At the DD-PBE0 on HSE06 geometries level, Ga-site Ag in wurtzite GaN (charge -1, spin 1/2, about C3v symmetry, nucleus: Ag with 4 N at 2.14 to 2.20 Å, part of the defect, 2.14 Å from the atom with the most spin) (remark: transition-metal guests' couplings missed their lab check; the orbital term is left out, and may be large) shows an isotropic component of the silver-107 hyperfine tensor of 76.9 MHz and a ¹⁰⁷Ag dipolar hyperfine coupling T (A∥ = a_iso + 2T) of -28.3 MHz.